RaCrS₂ (No. 129), alternating spin-up and spin-down (110) planes by r2SCAN → density 5.580 g/cm³, mean distance to the nearest neighbour 2.646 Å
CsCuAs (No. 12) by PBEsol → lowest optical phonon at the zone centre (negative if imaginary) 33.53 cm⁻¹
PbSi5Ge6 (P3m1) by PBEsol → formation energy 0.1 eV/atom
KMgBiI6 (P312), +1% biaxial strain in the (0001) plane by r2SCAN+rVV10 → mean electron effective mass 0.91 m_e
Sr₆TaO₈ (No. 225) by PBEsol → bulk modulus 86 GPa
C₃H₅Br₅NNb (No. 33) by HSE06+D3(BJ) → computed smallest direct gap 2.733 eV, shear modulus (Hill average) 4.75 GPa, Young's modulus (Hill average) 12.15 GPa, Poisson's ratio (Hill average) 0.280
Hf3ZrS5Se3 (P3m1) by r2SCAN+D3(BJ) → formation energy -1.8 eV/atom
Mg₆TiO₈ (No. 225) by r2SCAN → volume 10 Å³/atom
Nb2MoO8 (Cmm2) by PBEsol → mean electron effective mass 1.24 m_e
Li₂PbCrO₄ (No. 121) by HSE06 → largest spin moment on one atom 1.652 μB
CsMnOsO6 (P-31m) by LDA → net magnetic moment 0.2 μB/atom
Na₃Cu₃As₂Se₂S₆ (No. 1) by HSE06 → computed smallest direct gap 1.859 eV
HfTaSeTe3 (Pm), +2% biaxial strain in the (001) plane by r2SCAN+rVV10 → longest distance from Se to its first shell of neighbours 2.659 Å, strain normal to the (001) plane -1.270 %
Y₃CoTe (No. 11), +4.5% [010]/[100] shear strain by r2SCAN+rVV10 → density of states within about 0.2 eV of the Fermi level 0.643 states/eV per atom
Ni₅S (No. 12) by HSE06 (remark: doubtful: a missing or small moment may come from starting with too little spin, or none) → lowest optical phonon at the zone centre (negative if imaginary) -137.7 cm⁻¹
SrCa₅Se₆ (No. 12) by HSE12 → computed band gap 3.4 eV